Q: What does PBE+D3 give for the (001) surface plane of cubic sodium thiophosphate (17.3 Å thin film)?
A: The electron affinity is 3.5 eV.

Task: estimate the DFT (PBE) result for Al substituting for Si in stishovite (SiO2) (P42/mnm) (1 in 8).
Answer: lattice constant a 4.256 Å, lattice constant c 2.711 Å, mean distance from the doped site to its 6 nearest neighbours 1.873 Å and change in volume per atom 1.727 %

Q: What does SevenNet-l3i5 (machine-learned potential) give for monoclinic ZrTiN2O (Cc)?
A: The formation energy is -2.0 eV per atom.

Q: What does DFT (PBEsol) give for rhombohedral Si2CGe (R3m)?
A: The volume is 16 Å³ per atom.

Q: What does r²SCAN+D3(BJ) give for an atomically thin sheet of monoclinic Sn2SSe3 (P2_1/m) (2-layer slab)?
A: The hole mass (harmonic mean over directions) is 0.332 m_e.

Experiment gives the (110) surface of GaSb (F-43m) an ionisation energy of 4.76 eV (single crystal, (110) face, photoelectric threshold).
Task: estimate the PBE+D3(BJ) result for the (110) surface plane of zinc-blende gallium antimonide (8.6 Å thin film).
Answer: ionization potential 4.5 eV

Task: estimate the DFT (PBE) result for the (110) surface plane of orthorhombic W2MoGe2Si4 (Imm2) (9.3 Å thin film).
Answer: mean distance to the nearest neighbour 2.552 Å, distance between the film's outermost nuclei 8.568 Å and shortest distance between two atoms 2.503 Å

Task: estimate the PET-OMat-S (machine-learned potential) result for rhombohedral GaFe3O6 (R3).
Answer: volume 10 Å³ per atom

Q: What does MACE-MPA-0 (machine-learned potential) give for the neutral v_N defect (next to 3 Ge and 1 Mg) in trigonal magnesium germanium nitride (P3m1) (36-atom supercell, referenced to the pure elements)?
A: The formation energy is 1.7 eV.

Q: What does PET-OMAD-S (machine-learned potential) give for In substituting for Si in Ge7Si (P3m1) (1 in 4)?
A: The substitution energy is 0.6 eV.

Task: estimate the DFT (PBE) result for the In_Mo defect in trigonal NbMoN2 (P-3m1) (sublattice concentration 1/8).
Answer: density of states within about 0.4 eV of the Fermi level 0.379 states/eV per atom

Q: What does DFT-LDA give for the neutral Be_Ge defect in rhombohedral BeGePAs (R3m) (28-atom supercell, referenced to the pure elements) (remark: doubtful: it includes the strain energy of another functional's geometry)?
A: The formation energy is 0.2 eV.

Task: estimate the MACE-MPA-0+D3(BJ) (machine-learned potential) result for a neutral Sn-on-Si antisite (site 2 of 2) in HfSnSi2O8 (I-4m2) (36-atom cell, from the pure elements).
Answer: formation energy 5.9 eV

Q: What does PET-OMAD-S (machine-learned potential) give for trigonal In3P2Sb (P3m1)?
A: The bulk modulus is 54 GPa.

Q: What does DFT (PBEsol) give for the neutral v_Al defect in rhombohedral AlBN2 (R3m) (28-atom supercell, referenced to the pure elements)?
A: The formation energy is 7.6 eV.

Task: estimate the DFT (PBE) result for the (001) surface plane of monoclinic NiSeS (P2_1/c) (11.4 Å thin film).
Answer: density of states within about 0.2 eV of the Fermi level 0.763 states/eV per atom